DFT results

HSE06 ΔSCF on r²SCAN+rVV10 geometries run on fluorinated wurtzite ZnO(10-10), with 11.9 F per nm², surface O atom (bonded to Zn, and to Mo of the adsorbate; 0.9 Å above the adsorbate-free surface's top heavy atom) beside intact adsorbed MoF6, coverage 0.75 per nm² (remark: its lab check passed, but had no case like this; the surface is metastable, as it has a lower form; partly dissociated, with a bond stretched by over 18%; at best metastable, as a reacted form is lower; a bond of the surface opens; less sure, as electrons probably drifted into a level that the hole pulls down) finished: O 1s binding energy (referenced to the vacuum level of the adsorbate-free surface, calibrated to one measured line) = 538.86 eV, O 1s BE shift from the substrate signal = 1.62 eV
PBEsol ΔSCF on r²SCAN+rVV10 geometries run on hydroxylated α-Al₂O₃(11̄02) substrate with 4.1 × 10¹⁴ terminal and 4.1 × 10¹⁴ bridging OH groups per cm², surface O atom (bonded to 3 Al; 2.5 Å below the adsorbate-free surface's top heavy atom; one of 2 alike) beside intact adsorbed acetic acid, 0.82 nm⁻² coverage (remark: a bond of the surface opens) finished: O 1s binding energy (referenced to the vacuum level of the adsorbate-free surface, calibrated to one measured line) = 534.96 eV, O 1s BE shift from the substrate signal = -0.91 eV
PBEsol ΔSCF on r²SCAN+rVV10 geometries run on monoclinic HfO₂(001) hydroxylated to 7.6 bridged OH groups/nm², surface O atom (bonded to H and 2 Hf, and to Si of the adsorbate; 0.2 Å above the adsorbate-free surface's top heavy atom) beside the adsorbed product of the step O-H* + Si2Cl6 → O-Si(SiCl3)Cl2* + HCl (SiCl3 = trichlorosilyl), 0.95 nm⁻² coverage (remark: its lab check passed, but had no case like this; the product may have lower forms) finished: O 1s binding energy (referenced to the vacuum level of the adsorbate-free surface, calibrated to one measured line) = 537.82 eV, O 1s BE shift from the substrate signal = 2.42 eV
HSE06 ΔSCF on r²SCAN+rVV10 geometries run on hydroxylated β-Ga2O3(010), with 5.8 terminal OH and 5.8 bridging OH per nm², surface O atom (bonded to 2 Ga, and to Ga of the adsorbate; 1.7 Å below the adsorbate-free surface's top heavy atom; one of 2 alike) beside the adsorbed product of the step O-H* + O-GaEt2* → (O)2GaEt* + C2H6 (earlier: GaEt3 binds at O-H and loses Et as C2H6), coverage 0.73 per nm² (remark: its lab check passed, but had no case like this; the product may have lower forms) finished: O 1s binding energy (referenced to the vacuum level of the adsorbate-free surface, calibrated to one measured line) = 535.63 eV, O 1s BE shift from the substrate signal = -0.12 eV
PBEsol ΔSCF on r²SCAN+rVV10 geometries run on silanol-terminated SiO₂ (α-cristobalite, (101) face) with 4.9 single ≡Si–OH sites per nm², O atom (bonded to C and Zr; accepting an H bond from O; one of 4 alike) of intact adsorbed Zr(OEt)4, 0.61 nm⁻² coverage (remark: its lab check passed, but had no case like this) finished: O 1s binding energy (referenced to the vacuum level of the adsorbate-free surface, calibrated to one measured line) = 536.62 eV, O 1s BE shift from the substrate signal = -1.33 eV
HSE06 ΔSCF on r²SCAN+rVV10 geometries run on hydroxylated cubic bixbyite In₂O₃(111) (3.4 bridging OH/nm²), surface O atom (bonded to 3 In, and to In of the adsorbate; 0.4 Å below the adsorbate-free surface's top heavy atom) beside the adsorbed product of the step O-H* + InMe3 → O-InMe2* + CH4, 0.56 nm⁻² coverage (remark: its lab check passed, but had no case like this; the product may have lower forms) finished: O 1s binding energy (referenced to the vacuum level of the adsorbate-free surface, calibrated to one measured line) = 533.96 eV, O 1s BE shift from the substrate signal = 0.13 eV
HSE06 ΔSCF on r²SCAN+rVV10 geometries run on clean rutile-TiO₂(110) slab, O atom (in C5HF6O2; bonded to C, and to Ti of the surface; one of 2 alike) of reacted hexafluoroacetylacetone (enol) (split into C5HF6O2 (on Ti) and H (on O)), 0.87 nm⁻² coverage (remark: its lab check passed, but had no case like this; other products may be lower) finished: O 1s binding energy (referenced to the vacuum level of the adsorbate-free surface, calibrated to one measured line) = 537.78 eV, O 1s BE shift from the substrate signal = 1.64 eV
PBEsol ΔSCF on r²SCAN+rVV10 geometries run on hydroxylated (0001) surface of hexagonal La₂O₃ with 10.0 OH groups per nm², O atom (in CHO2; bonded to C, and to La of the surface; accepting an H bond from O) of the adsorbed product of the step OH* + HCOOH → O2CH* + H2O, 0.83 nm⁻² coverage (remark: its lab check passed, but had no case like this; one of several forms of this termination; the surface is metastable, as it has a lower form; the product may have lower forms; a little less sure, as it converged slowly) finished: O 1s binding energy (referenced to the vacuum level of the adsorbate-free surface, calibrated to one measured line) = 535.94 eV
r²SCAN ΔSCF on r²SCAN+rVV10 geometries run on half-monolayer (2×1) phase of O in triply coordinated sites on Mo(110), surface O atom (bonded to 3 Mo, and to Hf of the adsorbate; 0.2 Å above the adsorbate-free surface's top heavy atom; one of 2 alike) beside reacted Hf(OtBu)4 (split into C12H27HfO3 (on O) and C4H9O (on Mo)), 0.55 nm⁻² coverage (remark: its lab check passed, but had no case like this; other products may be lower) finished: binding energy of the O 1s photoemission line (zero at the Fermi level, calibrated using one measured line) = 530.42 eV
HSE06 ΔSCF on r²SCAN+rVV10 geometries run on monoclinic ZrO₂(1̄11) hydroxylated to 4.5 bridged OH groups/nm², surface O atom (bonded to Zr, and to S of the adsorbate; accepting an H bond from Cl; 0.4 Å above the adsorbate-free surface's top heavy atom) beside reacted SOCl2 (split into OS (on O and Zr), HCl (with H from the slab, on Zr) and Cl (on Zr)), 0.75 nm⁻² coverage (remark: its lab check passed, but had no case like this; other products may be lower) finished: O 1s binding energy (referenced to the vacuum level of the adsorbate-free surface, calibrated to one measured line) = 536.66 eV, O 1s BE shift from the substrate signal = 2.02 eV
r²SCAN ΔSCF on r²SCAN+rVV10 geometries run on Si₀.₅Ge₀.₅(100) with OH and H coadsorbed at the Si and Ge sites, respectively, of every dimer, on alternate sides of the row, surface O atom (bonded to H, and to Al of the adsorbate; accepting an H bond from O; 1.0 Å above the adsorbate-free surface's top heavy atom) beside reacted AlMe2(OiPr) (turned into C5H14AlO2 (with OH from the slab, on Si)), 0.82 nm⁻² coverage (remark: its lab check passed, but had no case like this; one random arrangement of the alloy; other products may be lower) finished: O 1s binding energy (referenced to the vacuum level of the adsorbate-free surface, calibrated to one measured line) = 535.65 eV
RPBE ΔSCF on r²SCAN+rVV10 geometries run on Ru(0001) slab with H adatoms in threefold fcc sites at full monolayer coverage, O atom (in a molecule with no bond to the surface; bonded to C) of intact adsorbed benzaldehyde, 0.99 nm⁻² coverage (remark: its lab check passed, but had no case like this; a charge-transfer final state, so the main line may lie higher) finished: binding energy of the O 1s photoemission line (zero at the Fermi level, calibrated using one measured line) = 530.54 eV
LAK ΔSCF on r²SCAN geometries run on TiN(001)/a-SiO₂/TiN(001) stack with 1.7 extra O atoms per nm², added O atom (bonded to 5 Ti at 2.12 to 2.29 Å; in the electrode's outer plane) at O on N's site (in the electrode's outer plane) in a stack (remark: atoms' shifts narrowly missed their lab check; one small model of the interface; the oxide's binding energies are probably too high) finished: O 1s CEBE (zero at EF, scale calibrated to one measured line) = 530.74 eV